Relaxed structures from a DFT study of Cr on Al's site at the threading edge (a-type) dislocation in AlN (P63mc)

They can include metastable forms and reference structures, such as a clean host or a free molecule. Learned potentials proposed many of the starting structures, and made any amorphous part.

The defect in the dipole's cell (Al339CrN340, charge -1, net moment 4 μB), relaxed in r2SCAN:
680
Lattice="26.4386 0 -0.0002 1.6211 26.9622 -0.0001 0 0 9.9566" pbc="T T T"
Al 20.999 19.188 0.004
N 8.995 9.064 1.824
N 22.232 16.193 1.833
N 23.6 18.978 1.832
N 20.077 21.959 1.827
N 18.892 0.207 1.897
N 22.166 0.158 1.901
N 25.46 0.245 1.898
N 2.347 0.414 1.896
N 15.561 0.396 1.9
N 5.669 0.59 1.898
N 12.246 0.584 1.9
N 8.959 0.672 1.9
N 20.551 2.828 1.896
N 23.786 2.83 1.896
N 0.617 2.925 1.897
N 17.301 2.918 1.899
N 3.932 3.093 1.898
N 13.994 3.1 1.9
N 7.292 3.304 1.902
N 10.642 3.312 1.903
N 18.996 5.529 1.895
N 22.176 5.481 1.893
N 25.363 5.515 1.894
N 2.148 5.634 1.899
N 15.788 5.657 1.901
N 5.44 5.849 1.907
N 12.501 5.881 1.909
N 8.979 6.253 1.934
N 20.659 8.193 1.885
N 23.724 8.177 1.885
N 17.619 8.303 1.887
N 26.78 8.261 1.885
N 3.343 8.446 1.882
N 14.637 8.493 1.884
N 6.224 8.734 1.86
N 11.77 8.773 1.859
N 22.202 10.878 1.876
N 25.191 10.92 1.875
N 19.224 10.971 1.879
N 1.701 11.101 1.879
N 16.291 11.174 1.882
N 4.604 11.355 1.875
N 13.388 11.401 1.875
N 7.496 11.615 1.861
N 10.49 11.631 1.861
N 20.738 13.617 1.867
N 23.693 13.568 1.862
N 26.613 13.752 1.872
N 17.838 13.863 1.88
N 3.077 14.007 1.877
N 14.919 14.067 1.879
N 6 14.228 1.873
N 8.994 14.312 1.872
N 11.989 14.254 1.874
N 25.109 16.376 1.857
N 19.383 16.545 1.879
N 1.55 16.664 1.875
N 16.453 16.742 1.879
N 4.487 16.869 1.877
N 13.502 16.908 1.878
N 7.482 16.98 1.878
N 10.501 16.992 1.878
N 21.041 19.195 1.888
N 26.374 19.308 1.866
N 18.083 19.398 1.883
N 2.883 19.502 1.876
N 5.912 19.626 1.881
N 15.091 19.556 1.88
N 8.979 19.678 1.883
N 12.049 19.654 1.883
N 24.035 21.778 1.901
N 27.372 22.033 1.891
N 16.881 22.142 1.898
N 4.17 22.205 1.889
N 7.366 22.308 1.889
N 10.539 22.334 1.89
N 13.704 22.278 1.891
N 22.138 24.433 1.912
N 25.489 24.513 1.899
N 2.395 24.709 1.894
N 18.737 24.666 1.906
N 15.436 24.844 1.894
N 5.691 24.875 1.894
N 8.947 24.97 1.895
N 12.182 24.96 1.895
Al 22.241 17.912 2.448
Al 22.583 20.495 2.42
Al 18.485 21.187 2.411
Al 20.368 23.662 2.419
Al 18.913 2.011 2.473
Al 22.165 1.963 2.475
Al 25.435 2.043 2.475
Al 2.304 2.205 2.477
Al 15.614 2.187 2.476
Al 5.641 2.391 2.477
Al 12.289 2.386 2.477
Al 8.968 2.484 2.477
Al 20.575 4.624 2.478
Al 23.774 4.626 2.478
Al 0.558 4.716 2.479
Al 17.366 4.714 2.479
Al 3.831 4.879 2.482
Al 14.105 4.889 2.483
Al 7.186 5.09 2.504
Al 10.748 5.104 2.501
Al 19.104 7.325 2.483
Al 22.186 7.275 2.481
Al 25.278 7.309 2.482
Al 1.91 7.424 2.485
Al 16.055 7.45 2.485
Al 4.913 7.615 2.487
Al 13.072 7.645 2.487
Al 7.749 7.921 2.491
Al 10.26 7.949 2.497
Al 20.687 9.984 2.481
Al 23.708 9.967 2.48
Al 17.698 10.101 2.482
Al 26.716 10.054 2.481
Al 3.235 10.243 2.481
Al 14.761 10.296 2.481
Al 6.137 10.511 2.477
Al 11.863 10.547 2.478
Al 8.998 10.763 2.476
Al 22.203 12.657 2.475
Al 25.196 12.7 2.476
Al 19.226 12.76 2.479
Al 1.695 12.895 2.478
Al 16.316 12.98 2.478
Al 4.603 13.145 2.478
Al 13.401 13.191 2.478
Al 7.516 13.367 2.48
Al 10.48 13.382 2.48
Al 23.709 15.327 2.469
Al 20.723 15.388 2.473
Al 26.622 15.538 2.473
Al 17.858 15.672 2.476
Al 3.077 15.802 2.477
Al 14.934 15.864 2.478
Al 6.011 16.003 2.48
Al 11.984 16.03 2.479
Al 8.995 16.082 2.48
Al 25.066 18.148 2.458
Al 19.5 18.371 2.47
Al 1.466 18.461 2.473
Al 16.548 18.543 2.474
Al 4.429 18.655 2.476
Al 13.55 18.696 2.476
Al 7.459 18.761 2.477
Al 10.51 18.774 2.477
Al 25.813 21.04 2.45
Al 2.607 21.273 2.465
Al 15.263 21.341 2.465
Al 5.797 21.408 2.471
Al 12.111 21.441 2.473
Al 8.961 21.463 2.474
Al 23.83 23.586 2.46
Al 27.21 23.813 2.466
Al 17.049 23.926 2.46
Al 4.081 23.988 2.47
Al 7.339 24.097 2.473
Al 10.563 24.124 2.473
Al 13.786 24.067 2.47
Al 22.138 26.258 2.469
Al 25.446 26.319 2.47
Al 18.81 26.447 2.465
Al 2.339 26.497 2.473
Al 15.492 26.637 2.472
Al 5.661 26.667 2.473
Al 8.949 26.768 2.474
Al 12.209 26.759 2.474
N 7.716 7.837 4.345
N 10.289 7.852 4.347
N 9 10.732 4.333
N 23.72 15.297 4.344
N 22.23 17.855 4.31
N 25.073 18.116 4.328
N 18.911 2.039 4.387
N 22.166 1.986 4.387
N 25.438 2.069 4.385
N 2.307 2.235 4.386
N 15.61 2.219 4.388
N 5.646 2.42 4.391
N 12.282 2.415 4.393
N 8.967 2.508 4.393
N 20.577 4.639 4.382
N 23.774 4.641 4.382
N 0.557 4.735 4.383
N 17.369 4.731 4.385
N 3.828 4.902 4.388
N 14.108 4.91 4.39
N 7.205 5.126 4.395
N 10.733 5.136 4.397
N 19.109 7.322 4.375
N 22.187 7.276 4.374
N 25.275 7.309 4.374
N 1.898 7.417 4.372
N 16.069 7.44 4.374
N 4.883 7.591 4.366
N 13.105 7.618 4.367
N 20.685 9.972 4.369
N 23.71 9.957 4.368
N 26.724 10.039 4.368
N 17.691 10.082 4.37
N 3.243 10.223 4.368
N 14.757 10.274 4.37
N 6.142 10.483 4.358
N 11.86 10.516 4.358
N 22.201 12.639 4.36
N 19.21 12.735 4.364
N 25.21 12.679 4.36
N 1.713 12.872 4.365
N 16.302 12.955 4.37
N 4.62 13.122 4.365
N 13.387 13.167 4.366
N 7.526 13.346 4.356
N 10.473 13.361 4.356
N 20.706 15.352 4.35
N 26.639 15.514 4.357
N 17.846 15.646 4.367
N 3.091 15.78 4.366
N 14.922 15.843 4.369
N 6.021 15.988 4.365
N 11.975 16.014 4.366
N 8.996 16.07 4.364
N 19.491 18.335 4.363
N 1.466 18.44 4.364
N 16.544 18.526 4.369
N 4.43 18.645 4.37
N 13.544 18.685 4.372
N 7.458 18.757 4.371
N 10.507 18.768 4.372
N 22.605 20.547 4.373
N 25.808 21.047 4.384
N 18.438 21.183 4.372
N 2.602 21.281 4.381
N 15.255 21.342 4.375
N 5.794 21.416 4.379
N 12.108 21.445 4.378
N 8.959 21.47 4.378
N 23.835 23.611 4.39
N 20.369 23.735 4.38
N 27.212 23.839 4.383
N 4.082 24.012 4.383
N 17.037 23.957 4.382
N 7.34 24.116 4.383
N 10.562 24.141 4.382
N 13.781 24.085 4.383
N 22.135 26.287 4.391
N 25.449 26.348 4.387
N 2.343 26.529 4.385
N 18.805 26.494 4.382
N 5.665 26.696 4.386
N 15.484 26.669 4.387
N 8.95 26.792 4.387
N 12.205 26.783 4.387
Al 5.429 5.857 4.943
Al 12.519 5.886 4.942
Al 8.989 6.308 4.864
Al 8.997 9.005 4.945
Al 23.557 18.937 4.934
Al 24.011 21.779 4.945
Al 18.886 0.23 4.964
Al 22.159 0.174 4.96
Al 25.458 0.269 4.961
Al 2.347 0.442 4.963
Al 15.562 0.42 4.964
Al 5.671 0.614 4.962
Al 12.248 0.603 4.962
Al 8.962 0.689 4.962
Al 20.55 2.843 4.964
Al 23.785 2.846 4.963
Al 0.615 2.947 4.962
Al 17.302 2.936 4.963
Al 3.931 3.118 4.961
Al 13.998 3.121 4.962
Al 7.293 3.33 4.955
Al 10.643 3.334 4.955
Al 19.001 5.536 4.963
Al 22.175 5.489 4.964
Al 25.358 5.525 4.963
Al 2.138 5.645 4.959
Al 15.8 5.664 4.959
Al 20.659 8.19 4.967
Al 23.722 8.176 4.967
Al 17.622 8.294 4.968
Al 26.777 8.257 4.967
Al 3.338 8.433 4.968
Al 14.645 8.477 4.968
Al 6.228 8.701 4.959
Al 11.767 8.735 4.96
Al 22.2 10.87 4.969
Al 25.197 10.91 4.969
Al 19.216 10.959 4.969
Al 1.71 11.085 4.968
Al 16.284 11.157 4.967
Al 4.617 11.334 4.966
Al 13.379 11.379 4.967
Al 7.51 11.587 4.964
Al 10.482 11.602 4.965
Al 20.727 13.602 4.968
Al 23.698 13.554 4.967
Al 26.624 13.737 4.965
Al 17.828 13.847 4.965
Al 3.092 13.987 4.966
Al 14.909 14.049 4.968
Al 6.015 14.209 4.967
Al 11.98 14.236 4.968
Al 8.996 14.297 4.966
Al 22.227 16.175 4.962
Al 25.109 16.36 4.959
Al 19.383 16.527 4.961
Al 1.554 16.645 4.964
Al 16.453 16.73 4.967
Al 4.493 16.855 4.968
Al 13.499 16.894 4.969
Al 7.485 16.97 4.969
Al 10.501 16.982 4.969
Al 21.074 19.121 4.979
Al 26.338 19.284 4.965
Al 18.107 19.391 4.966
Al 2.865 19.492 4.969
Al 15.103 19.548 4.971
Al 5.906 19.623 4.969
Al 8.98 19.677 4.969
Al 12.054 19.651 4.969
Al 27.356 22.045 4.959
Al 4.163 22.218 4.965
Al 16.876 22.158 4.958
Al 7.365 22.319 4.966
Al 10.543 22.342 4.966
Al 13.713 22.284 4.965
Al 22.123 24.448 4.956
Al 25.48 24.533 4.959
Al 2.39 24.733 4.962
Al 18.728 24.705 4.96
Al 5.691 24.896 4.964
Al 15.439 24.864 4.965
Al 8.95 24.986 4.964
Al 12.186 24.975 4.964
Al 19.903 22.094 5.116
N 6.224 8.734 6.838
N 11.77 8.773 6.837
N 8.995 9.064 6.802
N 7.496 11.615 6.839
N 10.49 11.631 6.839
N 20.738 13.619 6.845
N 23.692 13.57 6.842
N 8.994 14.311 6.85
N 22.23 16.199 6.819
N 25.111 16.373 6.835
N 23.606 18.958 6.794
N 21.038 19.223 6.848
N 26.374 19.307 6.847
N 18.074 19.399 6.839
N 18.889 0.206 6.881
N 22.165 0.157 6.874
N 25.46 0.245 6.875
N 2.347 0.414 6.874
N 15.559 0.399 6.876
N 5.669 0.591 6.876
N 12.245 0.585 6.878
N 8.959 0.672 6.878
N 20.551 2.828 6.874
N 23.786 2.83 6.873
N 0.617 2.925 6.875
N 17.301 2.918 6.877
N 3.932 3.093 6.877
N 13.994 3.101 6.878
N 7.291 3.304 6.88
N 10.641 3.313 6.881
N 18.996 5.529 6.873
N 22.176 5.481 6.871
N 25.363 5.515 6.872
N 2.148 5.634 6.877
N 15.788 5.657 6.879
N 5.44 5.849 6.885
N 12.501 5.881 6.887
N 8.979 6.253 6.913
N 20.659 8.193 6.864
N 23.723 8.177 6.863
N 17.619 8.303 6.865
N 26.78 8.261 6.863
N 3.343 8.446 6.861
N 14.637 8.494 6.862
N 22.202 10.879 6.854
N 25.191 10.92 6.854
N 19.224 10.972 6.857
N 1.701 11.101 6.857
N 16.292 11.175 6.86
N 4.604 11.355 6.853
N 13.388 11.401 6.853
N 26.613 13.751 6.85
N 17.839 13.865 6.857
N 3.077 14.007 6.855
N 14.919 14.067 6.856
N 6.001 14.228 6.851
N 11.989 14.254 6.852
N 19.385 16.552 6.852
N 1.55 16.664 6.853
N 16.453 16.742 6.855
N 4.487 16.869 6.855
N 13.502 16.908 6.857
N 7.482 16.98 6.856
N 10.501 16.991 6.856
N 2.883 19.502 6.855
N 5.912 19.626 6.859
N 15.089 19.557 6.86
N 8.979 19.678 6.861
N 12.048 19.654 6.861
N 24.045 21.778 6.864
N 19.997 22.005 6.922
N 27.376 22.035 6.864
N 16.855 22.15 6.852
N 4.171 22.205 6.866
N 7.366 22.309 6.867
N 10.538 22.334 6.867
N 13.698 22.279 6.865
N 22.134 24.428 6.873
N 25.489 24.511 6.876
N 2.395 24.709 6.872
N 18.725 24.68 6.867
N 15.432 24.847 6.873
N 5.691 24.875 6.872
N 8.946 24.97 6.873
N 12.181 24.961 6.873
Al 23.708 15.33 7.45
Al 22.228 17.923 7.434
Al 25.069 18.142 7.443
Al 22.677 20.479 7.425
Al 25.829 21.044 7.432
Al 2.609 21.274 7.443
Al 5.797 21.408 7.449
Al 23.834 23.586 7.441
Al 27.212 23.813 7.444
Al 17.041 23.928 7.448
Al 4.081 23.988 7.448
Al 25.446 26.319 7.448
Al 18.912 2.012 7.456
Al 22.165 1.962 7.453
Al 25.435 2.043 7.453
Al 2.304 2.205 7.455
Al 15.613 2.189 7.457
Al 5.641 2.391 7.455
Al 12.288 2.387 7.456
Al 8.968 2.484 7.455
Al 20.574 4.624 7.457
Al 23.774 4.625 7.456
Al 0.558 4.716 7.458
Al 17.366 4.714 7.458
Al 3.831 4.879 7.46
Al 14.105 4.889 7.461
Al 7.186 5.091 7.482
Al 10.748 5.105 7.479
Al 19.104 7.325 7.461
Al 22.186 7.275 7.459
Al 25.277 7.309 7.46
Al 1.91 7.424 7.463
Al 16.055 7.451 7.464
Al 4.913 7.615 7.465
Al 13.072 7.646 7.466
Al 7.749 7.921 7.47
Al 10.26 7.949 7.475
Al 20.687 9.985 7.459
Al 23.707 9.967 7.458
Al 17.698 10.101 7.46
Al 26.716 10.054 7.46
Al 3.235 10.243 7.459
Al 14.761 10.296 7.459
Al 6.137 10.511 7.455
Al 11.863 10.547 7.456
Al 8.998 10.763 7.454
Al 22.202 12.659 7.454
Al 25.195 12.701 7.455
Al 19.227 12.761 7.457
Al 1.696 12.895 7.456
Al 16.317 12.981 7.456
Al 4.603 13.145 7.456
Al 13.401 13.191 7.457
Al 7.516 13.367 7.459
Al 10.48 13.382 7.459
Al 20.72 15.391 7.453
Al 26.623 15.536 7.451
Al 17.859 15.675 7.454
Al 3.077 15.802 7.455
Al 14.933 15.864 7.456
Al 6.011 16.003 7.458
Al 11.984 16.03 7.458
Al 8.995 16.082 7.458
Al 19.493 18.381 7.451
Al 1.467 18.46 7.452
Al 16.544 18.54 7.456
Al 4.429 18.655 7.455
Al 13.547 18.695 7.456
Al 7.458 18.761 7.456
Al 10.51 18.774 7.456
Al 18.389 21.167 7.454
Al 15.249 21.345 7.452
Al 12.107 21.441 7.452
Al 8.96 21.463 7.452
Al 20.364 23.734 7.476
Al 7.339 24.097 7.451
Al 10.562 24.125 7.452
Al 13.783 24.067 7.45
Al 22.143 26.259 7.452
Al 2.339 26.497 7.45
Al 18.802 26.453 7.461
Al 15.49 26.639 7.452
Al 5.661 26.667 7.451
Al 8.949 26.768 7.452
Al 12.208 26.76 7.452
N 4.883 7.592 9.344
N 13.104 7.617 9.346
N 7.716 7.837 9.324
N 10.289 7.852 9.325
N 20.685 9.972 9.347
N 23.71 9.958 9.346
N 26.723 10.041 9.346
N 17.691 10.081 9.348
N 3.242 10.224 9.346
N 14.756 10.272 9.348
N 6.142 10.483 9.336
N 11.859 10.515 9.336
N 8.999 10.732 9.311
N 22.201 12.64 9.338
N 19.211 12.733 9.342
N 25.207 12.684 9.339
N 1.712 12.874 9.344
N 16.3 12.951 9.347
N 4.619 13.122 9.344
N 13.385 13.165 9.344
N 7.525 13.346 9.334
N 10.473 13.36 9.334
N 23.71 15.31 9.323
N 20.702 15.352 9.328
N 26.634 15.516 9.336
N 17.838 15.634 9.345
N 3.089 15.781 9.345
N 14.914 15.835 9.347
N 6.02 15.988 9.343
N 11.973 16.013 9.344
N 8.994 16.069 9.343
N 22.186 17.895 9.294
N 25.056 18.122 9.313
N 19.452 18.302 9.336
N 1.461 18.44 9.342
N 16.519 18.503 9.349
N 4.428 18.645 9.348
N 7.457 18.756 9.35
N 22.701 20.569 9.337
N 18.291 21.108 9.334
N 18.91 2.038 9.366
N 22.173 1.994 9.364
N 25.44 2.072 9.363
N 2.308 2.236 9.364
N 15.609 2.217 9.367
N 5.646 2.42 9.37
N 12.282 2.415 9.371
N 8.967 2.509 9.371
N 20.576 4.639 9.361
N 23.776 4.644 9.36
N 0.557 4.736 9.361
N 17.369 4.73 9.364
N 3.828 4.902 9.366
N 14.108 4.909 9.368
N 7.205 5.127 9.373
N 10.733 5.136 9.376
N 19.109 7.322 9.353
N 22.187 7.277 9.353
N 25.275 7.31 9.352
N 1.898 7.418 9.35
N 16.069 7.439 9.352
N 13.536 18.684 9.35
N 10.504 18.768 9.35
N 25.832 21.057 9.362
N 2.607 21.282 9.359
N 15.234 21.348 9.36
N 5.795 21.416 9.358
N 12.101 21.446 9.357
N 8.957 21.471 9.357
N 23.849 23.623 9.369
N 27.218 23.843 9.362
N 20.416 23.871 9.361
N 4.084 24.013 9.361
N 17.041 23.951 9.364
N 7.34 24.117 9.361
N 10.561 24.142 9.361
N 13.779 24.087 9.362
N 22.162 26.315 9.369
N 25.456 26.354 9.365
N 2.346 26.531 9.363
N 18.796 26.487 9.372
N 5.666 26.697 9.365
N 15.483 26.668 9.366
N 8.95 26.792 9.365
N 12.205 26.783 9.365
Al 8.989 6.308 9.842
Cr 20.116 21.851 9.82
Al 18.887 0.219 9.935
Al 22.169 0.185 9.941
Al 25.462 0.272 9.939
Al 2.348 0.444 9.941
Al 15.565 0.413 9.943
Al 5.671 0.614 9.94
Al 12.249 0.602 9.941
Al 8.962 0.689 9.94
Al 20.55 2.841 9.941
Al 0.616 2.949 9.941
Al 17.301 2.933 9.941
Al 23.788 2.851 9.941
Al 3.931 3.119 9.939
Al 13.998 3.119 9.94
Al 7.293 3.33 9.933
Al 10.644 3.333 9.934
Al 19 5.536 9.941
Al 22.176 5.49 9.942
Al 25.359 5.527 9.941
Al 2.138 5.646 9.937
Al 15.8 5.663 9.937
Al 5.429 5.858 9.921
Al 12.519 5.885 9.92
Al 20.66 8.19 9.946
Al 23.722 8.177 9.945
Al 17.622 8.294 9.946
Al 26.777 8.258 9.946
Al 3.338 8.433 9.946
Al 14.645 8.476 9.946
Al 6.228 8.701 9.937
Al 11.766 8.735 9.938
Al 8.997 9.005 9.924
Al 22.2 10.871 9.947
Al 25.195 10.913 9.947
Al 19.216 10.958 9.947
Al 1.71 11.086 9.946
Al 16.283 11.154 9.946
Al 4.617 11.334 9.944
Al 13.378 11.377 9.945
Al 7.51 11.587 9.943
Al 10.482 11.602 9.943
Al 20.727 13.603 9.946
Al 23.693 13.563 9.944
Al 26.623 13.739 9.944
Al 17.825 13.841 9.943
Al 3.091 13.987 9.944
Al 14.907 14.045 9.946
Al 6.015 14.209 9.946
Al 11.979 14.235 9.946
Al 8.996 14.297 9.945
Al 22.214 16.2 9.933
Al 25.104 16.365 9.939
Al 19.372 16.518 9.94
Al 1.552 16.646 9.943
Al 16.445 16.719 9.946
Al 4.492 16.855 9.947
Al 13.497 16.894 9.947
Al 7.484 16.97 9.947
Al 10.5 16.982 9.947
Al 23.535 18.95 9.927
Al 26.332 19.287 9.941
Al 2.863 19.492 9.947
Al 15.096 19.549 9.945
Al 5.905 19.623 9.948
Al 8.978 19.677 9.947
Al 12.05 19.651 9.947
Al 24.041 21.792 9.936
Al 27.366 22.049 9.941
Al 4.165 22.218 9.944
Al 7.365 22.32 9.944
Al 10.54 22.343 9.945
Al 13.705 22.286 9.946
Al 22.126 24.473 9.942
Al 25.485 24.54 9.937
Al 2.392 24.736 9.941
Al 5.692 24.897 9.942
Al 15.446 24.859 9.94
Al 8.949 24.987 9.942
Al 12.186 24.976 9.942
Al 18.081 19.37 9.954
Al 16.879 22.149 9.954
Al 18.77 24.661 9.952
